With HISS, we obtain for extra O atom at an interstitial site near the amorphous HfO2/amorphous Al2O3 interface (3.2 Å into the amorphous HfO2 from interface 2, bonded to 1 Al + 1 Hf + 1 O at charge +2, bonded to 1 Al + 2 Hf at charge -2) (remark: one site in one model; includes a wider rearrangement of the stack; not converged with the cell's size; its depth differs with its charge; the same calculation in HSE06 missed its lab check) an effective electron correlation energy, U_eff, of the defect in charge state +1 of 0.74 eV.

Calculations on an O atom (bonded to 3 Ga; to 4 Ga without the defect; 1.76 Å from the defect) at interstitial H (charge -1; as a hydroxyl; nearest metals Ga at 2.3 Å, Ga at 2.3 Å, Ga at 2.4 Å, Ga at 2.5 Å and Ga at 2.9 Å) in a-Ga2O3 with LAK on r2SCAN geometries (remark: such values missed their lab check; a learned potential made the glass; metals trap two of the electrons; includes a lasting rearrangement of the glass) yield a ¹⁷O quadrupole coupling C_Q (eQV_zz/h) of 4.40 MHz.

With DD-r2SCAN, we obtain for V_N-Be_Al in 2H-AlN (net spin 0 μB at charge +2 and 1 μB at charge +1) (remark: such values missed their lab check) a vertical luminescence energy for conduction-band electron capture, initial defect charge +2 of 3.24 eV, a vertical electron photoionization energy of the defect in charge state +1 of 5.94 eV, a vertical photoluminescence energy for hole capture at charge +1 of 0.71 eV and a vertical optical transition energy for hole ionization at q = +2 of 3.40 eV.

Calculations on carbon diffusing interstitially in Ta4N5 (space group I4/m, #87) (on the way C takes a site of N and pushes that atom out, at the highest saddle for diffusion along [001], C next to 1 N) with r²SCAN yield a Bader charge on C of -0.25 e and a V_Bader(C) of 8.7 Å^3.

With HSE, we obtain for the point defect La_Hf in HfSiO4 (space group I41/amd, #141) (charge +1, spin 1, about C1 symmetry, nucleus: Hf with 8 O at 2.04 to 2.29 Å, 2.08 Å from the atom with the most spin, mean of 2 alike) (remark: the defect's images may have set the spin's place; the isotropic part lacks core polarization) an isotropic hyperfine coupling constant of ¹⁷⁷Hf of -8.93 MHz and a ¹⁷⁷Hf anisotropic hyperfine parameter b (A∥ = a + 2b) of -0.30 MHz.

With r2SCAN+rVV10, we obtain for a loss peak (mostly the O-H stretch of weakly hydrogen-bonded OH bonded to Ga) in the infrared difference spectrum (after less before, reacting groups only, field normal to the surface, 20 cm-1 line width) of the step O-H* + O-AlMe2* → (O)2AlMe* + CH4 (earlier: AlMe3 monomer binds at O-H and loses Me as CH4) on amorphous InGaZnO4 with 6.9 OH/nm² (1.2 nm² cell) (remark: such values missed their lab check in r2SCAN+rVV10; one small patch, and a learned potential made the glass; noisy force constants; the product may have lower forms) a wave number (harmonic) of 3763 cm⁻¹.

With r2SCAN molecular dynamics, we obtain for one impact of a neutral 25 eV Ne atom on fluorinated monoclinic HfO2(-111) surface with 18.3 F atoms per nm² (incident along the normal, on a line that passes 1.14 Å from F 1.0 Å above the top and 1.30 Å from Hf 0.5 Å below the top, slab at 0 K, depths below the host's highest atom, negative above it) (remark: one trajectory, not a mean) a rise in potential energy 0.8 fs into the simulation of 0.00 eV, a rise in potential energy 5 fs into the simulation of 0.16 eV, a rise in potential energy 9.3 fs into the simulation of 1.93 eV, a rise in potential energy 13.9 fs into the simulation of 5.60 eV, a rise in potential energy 19.1 fs into the simulation of 3.99 eV and a rise in potential energy 24.7 fs into the simulation of 9.93 eV.

Calculations on H3O⁺-mediated Ge–O bond hydrolysis in Ge(OGeH3)(OH)2–OGeH3 (GeO2 cluster model) in aqueous solution (3 further explicit waters, etchant at 1 mol/L, associative path) with r2SCAN-D4/SMD//B3LYP-D4 (remark: this method missed its lab check; the change with temperature is unreliable; probably too high, as the hydronium must stay beside the bond) yield a log10 k (Eyring, per bond, k in s⁻¹, 80 °C, 1 M etchant) of 4.8 and a log10 k (Eyring, per bond, k in s⁻¹, 160 °C, 1 M etchant) of 4.2.

With PBEsol on HSE06 geometries, we obtain for V_O-Mg_Hf in HfZrO4 (space group Pc, #7) (polar orthorhombic phase, Hf and Zr in alternate (001) planes, charge +1, spin 1/2, on the O site with 2 Hf and 1 Zr at a mean 2.11 Å, about C1 symmetry, nucleus: O with 2 Hf at 2.15 to 2.22 Å and 2 Zr at 2.20 to 2.22 Å, 2.73 Å from the atom with the most spin) (remark: this charge is never the stable one) an isotropic ¹⁷O hyperfine constant A_iso of -0.04 MHz, an anisotropic ¹⁷O hyperfine coupling constant b (A∥ = a + 2b) of -3.42 MHz, a quadrupolar coupling constant χ of oxygen-17 of -1.55 MHz and a local spin population from Voronoi analysis of 0.019 electrons.

With RPBE//rev-vdW-DF2, we obtain for RuOF4 on Si-precovered Ru(0001) (11.8 Si/nm²) (1.02 nm² cell) (remark: the same calculation in rev-vdW-DF2 missed its lab check on clean surfaces; the surface itself rearranges; an adsorbed state may be short-lived; it may split as it lands; the layer has a lower arrangement that the search missed) an E_ads (negative if bound) of -5.79 eV and an adsorption energy difference from the bare surface (positive if weaker) of -2.81 eV.

Calculations on HI on Ir(111) with 1.9 preadsorbed MeCp ligands per nm² (1.61 nm² cell) with rev-vdW-DF2 yield a net atoms-in-molecules (AIM) charge of the adsorbate of 0.14 e, an adsorbate-induced work function change of -0.20 eV and a highest adsorbate normal-mode frequency (harmonic approximation) of 1879 cm⁻¹.

With PBEsol on HSE06 geometries, we obtain for the point defect Ag_Ti in rutile TiO2 (charge 0, spin 1/2, about D2h symmetry, nucleus: Ti with 6 O at 1.92 to 2.02 Å, 2.97 Å from the atom with the most spin, mean of 2 alike) (remark: this charge is never the stable one) a local spin population from Voronoi analysis of 0.013 electrons.

Calculations on one impact of a neutral 50 eV Ar atom on low-quartz SiO2(0001) with 9.7 geminal silanols per square nanometre, in which 9.7 OH per square nanometre have been exchanged for Cl (incident along the normal, on a line that passes 1.93 Å from Cl 0.7 Å above the top and 0.54 Å from O 1.4 Å below the top, slab at 0 K, depths below the host's highest atom, negative above it) with r2SCAN molecular dynamics (remark: one trajectory, not a mean) yield a kinetic energy of the projectile at t = 0.8 fs of 50.02 eV, a kinetic energy of the projectile at t = 5 fs of 49.96 eV, a kinetic energy of the projectile at t = 9.2 fs of 49.55 eV, a kinetic energy of the projectile at t = 13.4 fs of 48.11 eV, a kinetic energy of the projectile at t = 17.6 fs of 45.62 eV and a kinetic energy of the projectile at t = 22 fs of 42.92 eV.

Calculations on polar orthorhombic (Pca21) ZrO2 with Al on 6.25% of the cation sites and Cl on 3.12% of the anion sites (stress-free, one quasi-random Zr30Al2O62Cl2 cell, uniform polarization reversal with oxygen crossing the cation planes, through Pbcm) with r²SCAN (remark: the same calculation in r2SCAN+rVV10 missed its lab check; real films switch at far lower fields) yield a forward-switching intrinsic E_c, from the steepest gradient of the energy–polarization path of 18.0 MV/cm and an intrinsic coercive field from the maximum slope of the switching path, backward of 18.1 MV/cm.

Calculations on the reaction Ni(CH2CHCH2)2(g) + H2(g) → Ni(s) + 2 CH3CHCH2(g) with optB88-vdW//rev-vdW-DF2 (remark: this method missed its lab check, putting depositions too far uphill) yield a reaction energy without zero-point or thermal corrections of -1.66 eV, a Gibbs free energy of reaction at 200 °C and 1 bar partial pressure of each gas of -1.73 eV, a Gibbs free energy of reaction at 300 °C and 1 bar partial pressure of each gas of -1.79 eV and a Gibbs free energy of reaction at 400 °C and 1 bar partial pressure of each gas of -1.83 eV.

With LAK on r2SCAN geometries, we obtain for an O atom (bonded to 1 Ga and 2 Zn; 2.73 Å from the defect) at an O vacancy holding two H (charge +2; as one H on metal and a hydroxyl; the missing O was bonded to 2 In and 1 Ga; nearest metals Ga at 1.8 Å, In at 2.1 Å, In at 2.5 Å, Ga at 2.9 Å and Zn at 3.1 Å) in amorphous In-Ga-Zn-O (In:Ga:Zn = 2:3:1) (remark: such values missed their lab check; a learned potential made the glass) a ¹⁷O quadrupole coupling C_Q (eQV_zz/h) of 5.24 MHz.

Calculations on an O atom (bonded to 1 In and 3 Zn at 1.92 to 2.13 Å) in amorphous In-Ga-Zn oxide (In:Ga:Zn = 2:1:2) (defect-free, quenched sample 5) with r2SCAN with semicore states (remark: such values missed their lab check; a learned potential made the glass) yield a ¹⁷O quadrupole coupling C_Q (eQV_zz/h) of -1.97 MHz.

With r2SCAN molecular dynamics, we obtain for the recoil ejection of O from the surface of initially adsorbate-free TiN(100) slab with O added at an areal density of 11.2 nm⁻² (kick along the outward normal to the O atom, which has 2 O-Ti bonds to the surface and is outermost, 0.71 nm² cell at 0 K, one trajectory after a recoil of 10.04 eV) a displacement of O along the outward surface normal after 5.01 fs of 0.54 Å, a displacement of O along the outward surface normal after 10.73 fs of 1.07 Å, a displacement of O along the outward surface normal after 16.65 fs of 1.50 Å, a displacement of O along the outward surface normal after 25.47 fs of 2.02 Å, a displacement of O along the outward surface normal after 36.48 fs of 2.53 Å and a displacement of O along the outward surface normal after 49.93 fs of 3.01 Å.

Calculations on scission of SiH3CH3* into CH3* and SiH3* on Si-terminated MoSi2 (112) in its tetragonal form, precovered with 2.4 (CH3)3CN per nm² (1.65 nm² cell) with RPBE//rev-vdW-DF2 (remark: not checked against measurements) yield a reaction energy with each species adsorbed separately of 0.30 eV.

With HSE, we obtain for a near-interface Si vacancy, SiO2 on relaxed (001) Si0.25Ge0.75 (8.0 Å into the Si0.25Ge0.75 from interface 1, at a site bonded to 3 Ge + 1 Si) (remark: one site in one model; this method missed its lab check) an isotropic 73Ge hyperfine parameter at the most spin-polarized atom in charge state -1 of -255.7 MHz.

With r2SCAN+rVV10//rev-vdW-DF2, we obtain for dissociation of adsorbed O2 into 2 adsorbed O on Rh(111) precovered with 2.5 N,N'-dimethylacetamidinate per nm² (1.57 nm² cell, Me-amd: N,N'-dimethylacetamidinate) (remark: the same calculation in rev-vdW-DF2 missed its lab check on clean surfaces' barriers; the slab's lower magnetic state isn't used; the clean surface's value is doubtful; the clean surface's cell may differ in width) a change in transition-state energy from the clean surface, with both energies relative to the gas of -0.34 eV.

Calculations on O diffusion along the coincidence interface of Ru(0001) with Si-terminated 3C-SiC(111) (matched at 4:3 surface cells, rotated by 30°, SiC strained by 1.4% and 1.4%) with RPBE (remark: the same calculation in r2SCAN missed its lab check; an idealized interface) yield an activation energy for diffusion along [2-1-10] (including any defect formation energy) of 1.49 eV, an activation energy for diffusion along [01-10] (including any defect formation energy) of 1.49 eV, a change in diffusion activation energy from bulk to boundary (direction of lowest activation energy) of 0.50 eV and an activation energy of the triple product sδD_gb minus that of bulk diffusion (easiest direction) of -2.09 eV.

With LAK ΔSCF on r2SCAN geometries, we obtain for an O atom (neighbours In at 2.13 Å (which has 5 O), In at 2.16 Å (5 O), In at 2.18 Å (6 O), In at 2.28 Å (5 O); 2.53 Å from the defect) at an O vacancy holding one H (charge +1; as H on metal; the missing O was bonded to 4 In; nearest metals In at 2.0 Å, In at 2.1 Å, In at 2.2 Å, In at 2.9 Å and In at 3.5 Å) in a-In2O3 (remark: not checked against measurements; a learned potential made the glass; without the cell's charged background, about 0.2 eV higher per unit of positive charge) a ΔE_B(O 1s) with respect to the pristine-film O average of 0.32 eV.

Calculations on a surface Zn atom (bonded to 3 F and O, and to O of the adsorbate; 1.2 Å below the adsorbate-free surface's top heavy atom) beside intact adsorbed HCOOH on wurtzite ZnO(10-10) fluorinated to 11.9 F/nm² (coverage 0.75 per nm²) with HSE06 ΔSCF on r2SCAN+rVV10 geometries (remark: its lab check passed, but had no case like this; the surface is metastable, as it has a lower form; its calibration, in a metal, may not carry over; at best metastable, as a reacted form is lower) yield a Zn 2p3/2 binding energy (referenced to the vacuum level of the adsorbate-free surface, calibrated to one measured line) of 1028.61 eV.

With LAK with a full core hole on r2SCAN geometries, we obtain for an O atom (neighbours Zn at 1.91 Å (which has 4 O), Zn at 1.97 Å (5 O), Zn at 2.05 Å (5 O), In at 2.06 Å (5 O)) in amorphous In-Ga-Zn oxide (In:Ga:Zn = 5:1:6) (defect-free, quenched sample 5, 1 eV broadening, energy scale calibrated to ZnO's measured peak) (remark: not checked against measurements; a learned potential made the glass) an oxygen K-edge photoabsorption cross section at peak 1 of 2 of 0.90 Mb and a maximum cross-section σ_max of O K-edge absorption peak 2 of 2 of 1.01 Mb.

Calculations on the band of the symmetric N-H stretch of weakly hydrogen-bonded NH2 bonded to Si (one mode per cell) at the reacting site after the step N-H* + Ru(EtCp)(dmpd) → N-Ru(EtCp)* + Hdmpd (dmpd = 2,4-dimethylpentadienyl) on β-phase Si3N4 (0001) surface with areal densities of 6.0 NH2/nm² and 6.0 NH/nm² (1.5 nm² cell) with r2SCAN+rVV10 (remark: such values missed their lab check in r2SCAN+rVV10; the product may have lower forms; rough for a hydrogen-bonded group) yield a fundamental frequency in the Morse oscillator model of 3284 cm⁻¹.

Calculations on an In atom (with a share of the trapped electrons; neighbours O at 2.12, 2.20, 2.28 and 2.36 Å; nearest metal In at 3.16 Å; 1.87 Å from the defect) at an O vacancy holding one H (charge -1; as H on metal; the missing O was bonded to 4 In; nearest metals In at 1.9 Å, In at 1.9 Å, In at 2.2 Å, In at 2.7 Å and In at 3.9 Å) in amorphous In-Ga-Zn oxide (In:Ga:Zn = 4:1:1) with LAK on r2SCAN geometries (remark: such values missed their lab check, which had only other elements; a learned potential made the glass; it may ionize in a larger cell; metals trap two of the electrons, and in HSE06 such forms are almost never as stable as charge +1) yield a ¹¹⁵In nuclear quadrupole coupling constant (C_Q) of -262 MHz and an asymmetry parameter η of the electric field gradient tensor of 0.62.

Calculations on Mg_Si-B_Si in 4H-SiC (4H polytype, charge -2, C1 symmetry, local vibrational mode: the 3rd highest of 3, mostly of atoms other than the defect's B, in a phonon gap) with RPBE at r2SCAN's lattice (remark: its lab check passed, but had no case like this) yield a wave number within the harmonic approximation of 651 cm⁻¹.

With rev-vdW-DF2, we obtain for the reaction Sc(Me-amd)Cp2(g) + 1/3 Si3H8(g) → ScSi(s) + 2 CpH(g) + C2H4(g) + 2 HCN(g) + 11/6 H2(g) (Me-amd: N,N'-dimethylacetamidinate) (remark: this method missed its lab check, putting depositions too far uphill) a reaction energy without zero-point or thermal corrections of 6.34 eV, a Gibbs free energy of reaction at 200 °C and 1 bar partial pressure of each gas of 2.14 eV, a Gibbs free energy of reaction at 300 °C and 1 bar partial pressure of each gas of 1.37 eV and a Gibbs free energy of reaction at 400 °C and 1 bar partial pressure of each gas of 0.61 eV.

Calculations on interstitial N near the interface of amorphous SiO2 on amorphous InGaZnO4 (1.8 Å into the amorphous InGaZnO4 from interface 2, bonded to 1 Ga + 2 O at charge +3, bonded to 1 In + 1 O + 1 Si + 1 Zn at charge -1) with r²SCAN (remark: one site in one model; the glass itself may hold the carrier; the same calculation in HSE06 missed its lab check) yield a +1/0 trap level above the valence band edge of amorphous InGaZnO4 of 1.07 eV.

Calculations on Si nitride Si-N bond cleavage by HF2⁻ (Si(OH)3-NHSi(NH2)3 cluster, aqueous phase) (3 further explicit waters, etchant at 1 mol/L, associative path) with LC-ωPBE-D3(BJ)/SMD//B3LYP-D4 (remark: this method missed its lab check) yield a Gibbs free energy of association of the separated reactants into the reactant complex at 25 °C of -5.5 kJ mol⁻¹, a G_rel of the 1st TS (forming Si–F bond, 25 °C, zero at separated reactants) of 56.5 kJ mol⁻¹, a ΔG of the adduct intermediate with respect to the separate reactants at 25 °C of -2.4 kJ mol⁻¹ and a ΔG(separated reactants → product complex) at 25 °C of -23.9 kJ mol⁻¹.

With ωB97X-D3(BJ), we obtain for gaseous Cu(thd)2 (name: bis(2,2,6,6-tetramethyl-3,5-heptanedionato)copper) a Hirshfeld atomic charge of Cu of 0.65 e, a Hirshfeld charge on each 2,2,6,6-tetramethyl-3,5-heptanedionato ligand of -0.32 e, a Hirshfeld spin on Cu of 0.70 and a Hirshfeld spin population on each 2,2,6,6-tetramethyl-3,5-heptanedionato ligand of 0.15.